Computed values

Task: estimate the r²SCAN result for MgZn2-type Re$_2$Tm (remark: 4f moments left out).
Answer: magnetic moment 0.00 μB per atom

Task: estimate the r²SCAN result for SrMg2InGaN4 (space group P42/m).
Answer: magnetic moment 0.00 μB per atom

Q: What does r²SCAN give for Mo$_7$TaK$_8$O$_{24}$ (space group Pm$\bar{3}$m)?
A: The magnetic moment is 0.00 μB per atom.

Q: What does r²SCAN give for WCsO$_3$ (space group Pm$\bar{3}$m) (remark: the magnetic order is undecided)?
A: The magnetic moment is 0.02 μB per atom.